NiCo2S4 (I41/amd), Sb on the Ni site (SbNi), 1-in-4 replacement by DFT-r2SCAN => lattice parameter along the a axis 6.692 Å, c lattice constant 9.474 Å, mean dopant-site bond length (CN = 4) 2.456 Å, volume change per atom 5.688 %
PuNiGa (P31m) by DFT-r2SCAN (remark: not the ground state) => mean density of states in a window of roughly ±0.4 eV centred on E_F 1.190 states/eV per atom, spin polarisation in the vicinity of the Fermi level 53.99 %, max. atomic spin moment m_s 4.941 μB